crystal; symmetry; functional; K0 [GPa]
Ta4Ga2C3; P63/mmc, no. 194; DFT (r2SCAN); 218